Computed values

Formula	Symmetry	Case	Functional	Remark	Result
wurtzite AlN	-	boron replacing aluminum (B<sub>Al</sub>), uncharged defects, mean over crystal directions	r2SCAN + T-matrix and Boltzmann transport	this method missed its lab check	concentration of defects at which the phonon thermal conductivity at 300 K falls by 10% 2.9e+19 cm^-3; concentration of defects at which the phonon thermal conductivity at 300 K falls by 50% 4.9e+20 cm^-3
β-Ga<sub>2</sub>O<sub>3</sub>	C2/m	zinc replacing gallium (Zn<sub>Ga</sub>), tetrahedrally coordinated Ga site, q = -1, without scattering by free carriers, orientation-averaged	PBEsol (partly with r2SCAN force constants) + T-matrix and Boltzmann transport	the same calculation in r2SCAN missed its lab check on dopants that give free carriers; the defect's scattering is probably a little low	concentration of defects at which the phonon thermal conductivity at 300 K falls by 10% 2.2e+20 cm^-3
Si-I	-	substitutional sulfur impurity (S<sub>Si</sub>), +1 charge state with 1 unpaired e⁻, excluding scattering by free carriers	HSE06 (partly with r2SCAN force constants) + T-matrix and Boltzmann transport	the same calculation in r2SCAN missed its lab check on dopants that give free carriers; leaves out scattering by the defect's spin or reorientation; from a small supercell, whose images affect the defect strongly	concentration of defects at which the phonon thermal conductivity at 300 K falls by 10% 2.2e+18 cm^-3; concentration of defects at which the phonon thermal conductivity at 300 K falls by 50% 4.6e+19 cm^-3
diamond (C)	-	substitutional rhodium impurity (Rh<sub>C</sub>), charge state +1, free-carrier scattering neglected	r2SCAN + T-matrix and Boltzmann transport	this method missed its lab check on dopants that give free carriers	concentration of defects at which the phonon thermal conductivity at 300 K falls by 10% 1.5e+18 cm^-3; concentration of defects at which the phonon thermal conductivity at 300 K falls by 50% 2.3e+19 cm^-3